[PBEsol ΔSCF on r2SCAN+rVV10 geometries] F-terminated α-cristobalite SiO2(101) (4.9 F/nm²), N atom (bonded to 2 C and Sn; one of 3 alike) of intact adsorbed Sn(NMe2)4, surface coverage 0.61 nm⁻² (remark: its lab check passed, but had no case like this): N 1s core-level binding energy (CLBE, from the surface's pre-adsorption vacuum level, aligned to one measured peak) = 404.29 eV
[DFT (r2SCAN)] near-interface Si dangling bond (back bonds: 2 Si, 1 O) in HfO2 on Si(001), 0.4 Å into the Si from interface 1, the upper (001) face of Si against HfO2, total charge 0, reaction: Si• + H2O → Si-OH + H (remark: one path at one site in one model; the released atom ends up bonded, not free; HSE06 and r2SCAN have different tops; not checked against measurements): E_TS − E(DB⁰) − E(H2O, gas) = 0.93 eV